DFT results

| Formula | Symmetry | Functional | Interband ε$_2$ at 0.5 eV | Interband ε$_2$ at 0.75 eV | Interband ε$_2$ at 1 eV | Interband ε$_2$ at 1.25 eV | Interband ε$_2$ at 1.5 eV | Interband ε$_2$ at 2 eV |
|---|---|---|---|---|---|---|---|---|
| CoZn | P4/mmm | r2SCAN | 43 | 47 | 57 | 48 | 31 | 16 |
| LaIrPtGe$_2$ | P4/nmm | r2SCAN | 29 | 34 | 28 | 28 | 22 | 14 |
| ZrGaSb | Fdd2 | r2SCAN | 30 | 35 | 33 | 27 | 28 | 23 |
| W$_7$Co$_6$ | R-3m | r2SCAN | 116 | 85 | 61 | 59 | 50 | 31 |